Calculated properties

bixbyite In2O3 (Ia-3, no. 206), O–Si complex (O_i–Si_In), charge +2, spin 1/2, on the In site with 6 O at a mean 2.19 Å, about C1 symmetry, nucleus: In with 6 O at 2.07 to 2.49 Å, 3.09 Å from the atom with the most spin
functional: r2SCAN on HSE06 geometries
remark: the isotropic part lacks core polarization
indium-115 isotropic HFC constant: -26.2 MHz
¹¹⁵In anisotropic HF coupling A_aniso (A∥ = A_iso + 2A_aniso): 2.52 MHz

GaInO4Zn (P2/m, no. 10), O–H complex (O_i–H_i), Ga and Zn ordered in rows, charge 0, spin 1/2, about C1 symmetry, nucleus: In with 6 O at 2.16 to 2.24 Å, 5.07 Å from the atom with the most spin
functional: DD-PBE0 on HSE06 geometries
remark: this charge is never the stable one; the isotropic part lacks core polarization
indium-115 isotropic HFC constant: -5.41 MHz
¹¹⁵In anisotropic HF coupling A_aniso (A∥ = A_iso + 2A_aniso): -0.10 MHz

zincblende InP (F-43m, no. 216), interstitial P (P_i), charge 0, spin 1/2, about Cs symmetry, nucleus: In with 4 P at 2.52 to 2.57 Å, 4.12 Å from the atom with the most spin
functional: HSE
remark: the isotropic part lacks core polarization
indium-115 isotropic HFC constant: -38.2 MHz
¹¹⁵In anisotropic HF coupling A_aniso (A∥ = A_iso + 2A_aniso): -1.67 MHz